Formula & System & Functional & Remark & Zinc partial atomic charge (IAO scheme, ground state) [e] \\
\hline
amorphous Al$_2$O$_3$ on an amorphous InGaZn$_4$O$_7$ substrate & Zn atom (bonded to 3 O at 1.88 Å; 2.6 Å from the defect's centre; 2.7 Å into the amorphous InGaZn4O7 from the interface) at an O vacancy (charge +2; 1.4 Å into the amorphous InGaZn4O7 from the interface) in a stack & HSE06 & one small model of the interface & 1.44 \\